DFT results

Formula & Space group & System & Theory & Remark & Stabilisation energy ΔE with respect to interstitial fluorine (any substituted host atom moved to the bulk) [eV] \\
\hline
ruthenium & P6$_{3}$/mmc, No. 194 & F occupying an off-center position inside the Ru vacancy, supercell with 96 lattice sites & r2SCAN meta-GGA & not checked against measurements & 1.45 \\